RPBE ΔSCF on r2SCAN+rVV10 geometries predicts that a surface Mo atom (bonded to 2 O and 10 Mo, and to Cl of the adsorbate; 1.2 Å below the adsorbate-free surface's top heavy atom; one of 2 alike) beside reacted HfCl4 (split into Cl3Hf (on Mo and O) and Cl (on Mo)) on Mo(110) slab with a p(2×1) array of O adatoms in threefold-coordinated hollows (½ monolayer) (surface concentration Γ = 0.89 nm⁻²) (remark: its lab check passed, but had no case like this; other products may be lower) has a Mo 3d5/2 core-level binding energy relative to EF (calibrated against one experimental peak) of 228.26 eV and a ΔBE(Mo 3d5/2) vs. the substrate peak of 0.36 eV.